Computed values

crystal & space group & case & functional & remark & formation energy per atom [eV per atom] \\
\hline
monoclinic Zn3SeTe2 & Cc & - & r²SCAN+D4 & - & -0.63 \\
cubic La4PoTe3 & Pm-3m & - & AM05+SOC & doubtful: it includes the strain energy of another functional's geometry & -1.44 \\
tetragonal Co3CuAl2 & P4mm & - & r²SCAN+rVV10 & doubtful: it includes the strain energy of another functional's geometry & -0.20 \\
orthorhombic TaCo6Al5 & Cmmm & - & r²SCAN & doubtful & -0.50 \\
orthorhombic ordered NbAs0.375P0.625 & Pmm2 & - & r²SCAN & - & -0.98 \\
monoclinic Nb2WMo2S10 & Cm & two-dimensional structure, number of layers: 1 & PET-MAD-S 1.6 (machine-learned potential) & doubtful: it includes the strain energy of another functional's geometry & -1.08 \\
orthorhombic ordered InGaSn0.5Ge0.5Te3 & Amm2 & - & r²SCAN+SOC & - & -0.21 \\
tetragonal Mo2Ni & I4/mcm & - & r²SCAN & - & 0.10 \\